Simulation summary

Within r2SCAN+U fit to orders, Monte Carlo, Pb2VTcO6 (space group P4/mbm) (transition: Néel) is found to have a Néel temperature from energy mapping of 952 K.
Within HSE06, Ca2Mg(PO4)2·2H2O (space group P-1) is found to have a ΔEf of -2.3 eV atom⁻¹.
Within HSE06, K2Ba2W3O12 (space group P1) is found to have a calculated VBM–CBM gap of 6.0 eV.
TlSbO3 (space group R-3) was studied in r2SCAN, where its net magnetic moment μ equals 0.0 μB/atom.
Within r2SCAN, Rb3V3O8 (space group P-3m1) is found to have a ΔEf of -2.5 eV atom⁻¹.
Within r2SCAN+U, Bi2FeCrO6 (space group C2/m) is found to have a calculated VBM–CBM gap of 1.1 eV. When Bi2FeCrO6 (phase not stated) is measured, the band gap is 1.5 eV (solar cell absorber, gap depends on Fe/Cr ordering).
Within r2SCAN+U, BaCoF4 (space group I4_1/a) (remark: the magnetic order is undecided) is found to have a net magnetic moment μ of 0.0 μB/atom.
Within r2SCAN, Fe3RuSi4 (space group Cmmm) is found to have a ΔEf of -0.3 eV atom⁻¹.